Simulation summary

| Compound | Case | Theory | Remark | Result |
|---|---|---|---|---|
| Ta in place of one Rh atom in the top plane of the Rh(100) surface | - | RPBE on rescaled rev-vdW-DF2 geometries | the same calculation in rev-vdW-DF2 missed its lab check on pure metals | substitution energy (Ta taken from solid Ta, Rh returned to solid Rh) -1.31 eV; segregation energy (from the like site 3.7 Å deep, negative if this site is favored) 0.55 eV |
| F in place of one Ni atom in the top plane of the ferromagnetic Ni(111) surface | F relaxes off the site | rev-vdW-DF2 | this method missed its lab check on pure metals | substitution energy (F taken from gaseous HF minus ½ H2, Ni returned to ferromagnetic solid Ni) 0.52 eV; segregation energy (from the like site 4.0 Å deep, negative if this site is favored) -2.51 eV |
| substitutional W at the Ti site 1.8 Å below the Si-terminated C54-TiSi2(111) surface | indices refer to a cell with a < b < c | rev-vdW-DF2 | this method missed its lab check on pure metals; the clean surface is partly reconstructed | substitution energy (W taken from solid W, Ti returned to solid Ti) 1.22 eV; segregation energy (from the like site 4.7 Å deep, negative if this site is favored) 0.40 eV |
| Cl in place of one Mo atom in the top plane of the Mo(111) surface | Cl relaxes off the site | RPBE on rescaled rev-vdW-DF2 geometries | the same calculation in rev-vdW-DF2 missed its lab check on pure metals; run without spin, though it may be magnetic; metastable, as the impurity lies lower away from the site | substitution energy (Cl taken from gaseous HCl minus ½ H2, Mo returned to solid Mo) -0.71 eV; segregation energy (from the like site 5.2 Å deep, negative if this site is favored) -5.32 eV |
| Cl in place of one Cu atom 3.6 Å below the Cu(100) surface | - | RPBE on rescaled rev-vdW-DF2 geometries | the same calculation in rev-vdW-DF2 missed its lab check on pure metals | substitution energy (Cl taken from gaseous HCl minus ½ H2, Cu returned to solid Cu) 2.70 eV; segregation energy (from the like site 5.4 Å deep, negative if this site is favored) 0.11 eV |
| Hf-doped Ru(10-10) (one substitutional dopant, site 4.6 Å below the surface) | - | RPBE on rescaled rev-vdW-DF2 geometries | the same calculation in rev-vdW-DF2 missed its lab check on pure metals | substitution energy (Hf taken from solid Hf, Ru returned to solid Ru) -0.67 eV |
| F_Mo defect 0.6 Å beneath the Si-terminated (110) surface of Mo3Si | structural relaxation displaces fluorine from the site | rev-vdW-DF2 | this method missed its lab check on pure metals; metastable, as the impurity lies lower away from the site | substitution energy (F taken from gaseous HF minus ½ H2, Mo returned to solid Mo) 1.47 eV; segregation energy (from the like site 4.1 Å deep, negative if this site is favored) -1.76 eV |
| Br in place of one Si atom in the top plane of the Si-terminated MnP-type RhSi(011) surface | axes b < a < c | RPBE on rescaled rev-vdW-DF2 geometries | the same calculation in rev-vdW-DF2 missed its lab check on pure metals | substitution energy (Br taken from gaseous HBr minus ½ H2, Si returned to solid Si) 0.81 eV |
| Ru substituting for one Ni atom at a depth of 0.2 Å in Al/Ni-terminated NiAl(110) | - | BEEF-vdW on rescaled rev-vdW-DF2 geometries | the same calculation in rev-vdW-DF2 missed its lab check on pure metals | substitution energy (Ru taken from solid Ru, Ni returned to ferromagnetic solid Ni) 0.12 eV; segregation energy (from the like site 4.2 Å deep, negative if this site is favored) 0.17 eV |
| one W atom replacing one Al atom 5.3 Å under the Al-terminated (110) face of Al3Ta | - | BEEF-vdW on rescaled rev-vdW-DF2 geometries | the same calculation in rev-vdW-DF2 missed its lab check on pure metals | substitution energy (W taken from solid W, Al returned to solid Al) 1.83 eV |
| one Br atom filling a single Ni vacancy 3.3 Å beneath the Ni/Si-terminated (010) facet of NiSi | indexed with b < a < c | r²SCAN+rVV10 on rescaled rev-vdW-DF2 geometries | the same calculation in rev-vdW-DF2 missed its lab check on pure metals; metastable, as a structure with a displaced host atom lies lower | substitution energy (Br taken from gaseous HBr minus ½ H2, Ni returned to ferromagnetic solid Ni) 5.67 eV |
| Pt_Ru defect 0.2 Å beneath the CsCl-type RuSi(110) surface with mixed Ru/Si termination | - | RPBE on rescaled rev-vdW-DF2 geometries | the same calculation in rev-vdW-DF2 missed its lab check on pure metals | substitution energy (Pt taken from solid Pt, Ru returned to solid Ru) -0.28 eV; segregation energy (from the like site 4.2 Å deep, negative if this site is favored) -0.96 eV |
| Sn in place of one Si atom 4.4 Å below the Si-terminated tetragonal WSi2(112) surface | - | rev-vdW-DF2 | this method missed its lab check on pure metals | substitution energy (Sn taken from solid α-Sn, Si returned to solid Si) 2.00 eV |
| Al in place of one Sc atom 0.2 Å below the Al/Sc-terminated Al3Sc(111) surface | - | rev-vdW-DF2 | this method missed its lab check on pure metals | substitution energy (Al taken from solid Al, Sc returned to solid Sc) 1.74 eV; segregation energy (from the like site 4.9 Å deep, negative if this site is favored) -0.90 eV |
| Zr in place of one Co atom 3.8 Å below the Si-terminated CoSi2(111) surface | Zr relaxes off the site | RPBE on rescaled rev-vdW-DF2 geometries | the same calculation in rev-vdW-DF2 missed its lab check on pure metals; the thin clean slab is slightly more stable with its upper planes slid; a host atom moved far off its site | substitution energy (Zr taken from solid Zr, Co returned to ferromagnetic solid Co) 1.67 eV |
| Ru substituting for one Si atom at a depth of 4.4 Å in Si-terminated tetragonal MoSi2(112) | structural relaxation displaces ruthenium from the site | rev-vdW-DF2 | this method missed its lab check on pure metals | substitution energy (Ru taken from solid Ru, Si returned to solid Si) 2.53 eV |